TaNi4Pd [F-43m]
functional: r²SCAN
electrons per atom (filled shells, Ta 5d): 4.0
band centre from the Fermi level (filled shells, Ta 5d): -3.04 eV
electrons per atom (filled shells, Ni 3d): 8.8
band centre from the Fermi level (filled shells, Ni 3d): -2.14 eV
electrons per atom (filled shells, Pd 4d): 9.3
band centre from the Fermi level (filled shells, Pd 4d): -3.38 eV

Tl₂Ti₂O₅ [C2/m]
functional: r²SCAN
electrons per atom (filled shells, O 2p): 4.9
band centre from the valence band top (filled shells, O 2p): -2.31 eV

YCoNi [P6̄m2]
functional: r²SCAN
electrons per atom (filled shells, Y 4d): 2.2
band centre from the Fermi level (filled shells, Y 4d): -2.36 eV
electrons per atom (filled shells, Co 3d): 7.9
band centre from the Fermi level (filled shells, Co 3d): -2.07 eV
electrons per atom (filled shells, Ni 3d): 8.9
band centre from the Fermi level (filled shells, Ni 3d): -2.07 eV

Sc₂RhPt₅ [Pbam]
functional: r²SCAN
electrons per atom (filled shells, Sc 3d): 1.9
band centre from the Fermi level (filled shells, Sc 3d): -2.97 eV
electrons per atom (filled shells, Rh 4d): 8.3
band centre from the Fermi level (filled shells, Rh 4d): -2.34 eV
electrons per atom (filled shells, Pt 5d): 8.9
band centre from the Fermi level (filled shells, Pt 5d): -3.47 eV

Na4LaAc3Te8 [R-3m]
functional: r²SCAN+rVV10
electrons per atom (filled shells, La 5d): 1.8
electrons per atom (filled shells, La 4f): 0.2
band centre from the valence band top (filled shells, La 4f): -0.75 eV
electrons per atom (filled shells, Ac 6d): 1.9
electrons per atom (filled shells, Ac 5f): 0.4
band centre from the valence band top (filled shells, Ac 5f): -1.93 eV

Sc₂CrPd₉ [P4/mmm]
functional: r²SCAN
electrons per atom (filled shells, Sc 3d): 1.7
band centre from the Fermi level (filled shells, Sc 3d): -2.71 eV
electrons per atom (filled shells, Cr 3d): 4.8
band centre from the Fermi level (filled shells, Cr 3d): -1.77 eV
electrons per atom (filled shells, Pd 4d): 9.3
band centre from the Fermi level (filled shells, Pd 4d): -2.78 eV

NH₄MnPO₄·H₂O [Pmn2₁]
functional: r²SCAN+U+rVV10
electrons per atom (filled shells, N 2p): 4.2
band centre from the valence band top (filled shells, N 2p): -8.43 eV
electrons per atom (filled shells, H 1s): 0.4
band centre from the valence band top (filled shells, H 1s): -8.59 eV
electrons per atom (filled shells, Mn 3d): 5.2
band centre from the valence band top (filled shells, Mn 3d): -2.04 eV

Ca₁₁Mn₂N₁₀ [Cm]
functional: r²SCAN
electrons per atom (filled shells, Mn 3d): 5.3
band centre from the valence band top (filled shells, Mn 3d): -3.29 eV
electrons per atom (filled shells, N 2p): 4.6
band centre from the valence band top (filled shells, N 2p): -2.41 eV